Simulation summary

crystal & space group & system & method & remark & result \\
\hline
intermetallic Hf2MnCo3 & R-3m & (0001) in-plane biaxial strain of -0.5% & PBEsol & - & electronic DOS in a window of about ±0.2 eV centered on the Fermi energy 1.143 states/eV per atom; spin polarization ratio near the Fermi energy 7.38 %; maximum local spin moment 1.812 μ_B; mL (most magnetic element) -0.001 μ_B; energy difference ΔE with respect to the unstrained lattice 0.726 meV atom⁻¹; ⟨σ∥⟩ (tension positive) -1.729 GPa \\
rock-salt CrC & - & (001) in-plane biaxial strain of -3%, no out-of-plane cell relaxation & r2SCAN & - & electronic DOS in a window of about ±0.2 eV centered on the Fermi energy 0.468 states/eV per atom; mean carrier speed at the Fermi energy 2.987 10⁵ m/s; maximum local spin moment 2.053 μ_B \\
cadmium tin sulfide Cd4SnS5 & I4/mmm & - & PBEsol & - & electronic DOS in a window of about ±0.2 eV centered on the Fermi energy 0.129 states/eV per atom \\
ordered La2GeS0.5Se0.5 & Cmmm & - & PBEsol & - & electronic DOS in a window of about ±0.2 eV centered on the Fermi energy 0.309 states/eV per atom; arithmetic mean of the Voigt and Reuss shear moduli 37.57 GPa; VRH Young's modulus 95.39 GPa; Poisson's ratio νH in the Hill approximation 0.270; polycrystalline P-wave velocity 4.414 km/s; polycrystalline transverse sound velocity 2.480 km/s \\
intermetallic TiPt8 & I4/mmm & - & MS1 & - & electronic DOS in a window of about ±0.2 eV centered on the Fermi energy 0.905 states/eV per atom \\
InPbSb & R3m & - & HSE06 & - & electronic DOS in a window of about ±0.2 eV centered on the Fermi energy 0.307 states/eV per atom \\
intermetallic AgAl5 & P4/mmm & - & HSE06 & - & electronic DOS in a window of about ±0.2 eV centered on the Fermi energy 0.302 states/eV per atom \\
iron carbide Fe3C2 & Cmcm & - & r2SCAN & doubtful & electronic DOS in a window of about ±0.2 eV centered on the Fermi energy 0.401 states/eV per atom; spin polarization ratio near the Fermi energy -21.69 %; maximum local spin moment 2.342 μ_B \\
zirconium niobium silicide Zr2NbSi2 & P4/mbm & -3.6% strain applied along the [110] axis & rev-vdW-DF2 & - & electronic DOS in a window of about ±0.2 eV centered on the Fermi energy 0.426 states/eV per atom \\
titanium niobium carbide Ti3Nb2C4 & C2/m & - & r2SCAN & - & electronic DOS in a window of about ±0.2 eV centered on the Fermi energy 0.335 states/eV per atom \\
intermetallic ZrPdAuIn & F-43m & - & HSEsol & - & electronic DOS in a window of about ±0.2 eV centered on the Fermi energy 0.311 states/eV per atom; mean carrier speed at the Fermi energy 7.933 10⁵ m/s \\
TaPt2S4Te2 & C2/m & (001) in-plane biaxial strain of +3% & PBEsol & - & electronic DOS in a window of about ±0.2 eV centered on the Fermi energy 0.530 states/eV per atom; energy difference ΔE with respect to the unstrained lattice 15.62 meV atom⁻¹; ⟨σ∥⟩ (tension positive) 3.841 GPa \\
zirconium nickel oxide Zr3NiO & Cmcm & +1% strain applied along the [100] axis & EV93 & - & electronic DOS in a window of about ±0.2 eV centered on the Fermi energy 0.716 states/eV per atom \\
Cu3CS4 & I-42m & +0.5% strain applied along the [001] axis & r2SCAN+D3(BJ)-ATM & doubtful: the average over energy may be far from the value at the Fermi level itself, and can even change the other way & electronic DOS in a window of about ±0.2 eV centered on the Fermi energy 0.621 states/eV per atom \\
UCd & P4/mmm & - & HSE06 & doubtful: it relaxed to a cell whose proportions differ from the given one's by over 8% & electronic DOS in a window of about ±0.2 eV centered on the Fermi energy 0.544 states/eV per atom; spin polarization ratio near the Fermi energy 7.66 %; maximum local spin moment 2.594 μ_B \\
intermetallic PtCu6 & R-3 & keeping the NiCu6 lattice & PBEsol & - & electronic DOS in a window of about ±0.2 eV centered on the Fermi energy 0.299 states/eV per atom; arithmetic mean of the Voigt and Reuss shear moduli 71.28 GPa; VRH Young's modulus 195.8 GPa; C11 385.2 GPa; C12 206.2 GPa; C13 178.4 GPa \\
VGe2 & P6222 & +3.6% biaxial strain in the (11-20) plane & optB88-vdW & - & electronic DOS in a window of about ±0.2 eV centered on the Fermi energy 0.700 states/eV per atom \\
intermetallic TiRuRhAl & F-43m & (110) in-plane biaxial strain of +2.4%, no out-of-plane cell relaxation & PBEsol & - & electronic DOS in a window of about ±0.2 eV centered on the Fermi energy 0.081 states/eV per atom; energy difference ΔE with respect to the unstrained lattice 24.43 meV atom⁻¹; ⟨σ∥⟩ (tension positive) 11.29 GPa \\
intermetallic Mn6RuPd & Pm-3 & keeping the V6RuPd lattice & r2SCAN+rVV10 & doubtful & electronic DOS in a window of about ±0.2 eV centered on the Fermi energy 0.867 states/eV per atom; spin polarization ratio near the Fermi energy -7.86 %; maximum local spin moment 3.523 μ_B \\
barium rhodium oxide BaRh2O6 & P-31m & - & PBEsol+SOC & - & electronic DOS in a window of about ±0.2 eV centered on the Fermi energy 0.644 states/eV per atom \\
lead zinc technetium oxide Pb2ZnTcO6 & I4/m & - & OFR2 & doubtful: a missing or small moment may come from starting with too little spin, or none & electronic DOS in a window of about ±0.2 eV centered on the Fermi energy 0.455 states/eV per atom \\
ZrTiZnGa & I-4m2 & -3.6% biaxial strain in the (001) plane & LDA & - & electronic DOS in a window of about ±0.2 eV centered on the Fermi energy 0.727 states/eV per atom; mean carrier speed at the Fermi energy 4.069 10⁵ m/s; energy difference ΔE with respect to the unstrained lattice 20.39 meV atom⁻¹; ⟨σ∥⟩ (tension positive) -6.097 GPa \\
ordered Mg0.5Zn0.5LaGe & Immm & keeping the MgZnLa2Sn2 lattice & r2SCAN & - & electronic DOS in a window of about ±0.2 eV centered on the Fermi energy 0.436 states/eV per atom; arithmetic mean of the Voigt and Reuss shear moduli 29.24 GPa; VRH Young's modulus 68.35 GPa; Poisson's ratio νH in the Hill approximation 0.169; polycrystalline P-wave velocity 3.781 km/s; polycrystalline transverse sound velocity 2.387 km/s \\
scandium titanium bismuth antimonide Sc2Ti2BiSb & I4mm & - & HSE06 & - & electronic DOS in a window of about ±0.2 eV centered on the Fermi energy 0.850 states/eV per atom; arithmetic mean of the Voigt and Reuss shear moduli 48.30 GPa; VRH Young's modulus 123.5 GPa; C11 128.6 GPa; C12 75.21 GPa; C13 63.99 GPa \\
intermetallic Pd3Al & P63/mmc & - & LDA & - & electronic DOS in a window of about ±0.2 eV centered on the Fermi energy 0.835 states/eV per atom \\
intermetallic YZnIn & P63/mmc & - & r2SCAN & - & electronic DOS in a window of about ±0.2 eV centered on the Fermi energy 0.499 states/eV per atom; relative energy vs. the C2/m polymorph -17.21 meV atom⁻¹ \\
intermetallic AuPd2CoSn2 & P3m1 & - & LDA & - & electronic DOS in a window of about ±0.2 eV centered on the Fermi energy 0.617 states/eV per atom \\
intermetallic VPd3 & P63/mmc & (0001) in-plane biaxial strain of +0.75% & PBEsol & - & electronic DOS in a window of about ±0.2 eV centered on the Fermi energy 0.842 states/eV per atom; spin polarization ratio near the Fermi energy 60.60 %; maximum local spin moment 0.963 μ_B; MAE (positive for easy axis) -0.107 meV atom⁻¹; magnetocrystalline anisotropy energy density (positive for an easy axis) -1.205 MJ/m³; mL (most magnetic element) -0.002 μ_B \\
PtNi4Al5 & P4/m & -1% biaxial strain in the (001) plane & rMS-RPBEl & - & electronic DOS in a window of about ±0.2 eV centered on the Fermi energy 0.402 states/eV per atom \\
lanthanum palladium germanide La3Pd2Ge4 & C2/m & +0.5% strain applied along the [010] axis & MVS & - & electronic DOS in a window of about ±0.2 eV centered on the Fermi energy 0.469 states/eV per atom \\
ordered ZrI2Br0.5Cl0.5 & Pm & at 6 gigapascals & r2SCAN+D3(BJ) & - & electronic DOS in a window of about ±0.2 eV centered on the Fermi energy 0.352 states/eV per atom \\
NbWGe2Si2 & C2/m & (001) in-plane biaxial strain of -0.8% & PBEsol & - & electronic DOS in a window of about ±0.2 eV centered on the Fermi energy 0.266 states/eV per atom; energy difference ΔE with respect to the unstrained lattice 2.437 meV atom⁻¹; ⟨σ∥⟩ (tension positive) -3.218 GPa \\